Simulation summary

The recoil ejection of MoH2 from the surface of clean Mo(110) + 28.6 H/nm² (MoH2 kicked as a whole normal to and out of the surface, 6 Mo-Mo and 5 Mo-H bonds to the surface, Mo lying 1.59 Å below the top atom, 0.84 nm² lateral cell, 0 K) was studied in r2SCAN molecular dynamics (remark: not checked against measurements), where its estimated final outward KE of escaped MoH4 following a recoil of 6.639 eV equals 0.43 eV, its estimated final outward KE of escaped MoH4 following a recoil of 6.929 eV equals 0.78 eV and its estimated final outward KE of escaped MoH4 following a recoil of 10.4 eV equals 4.28 eV.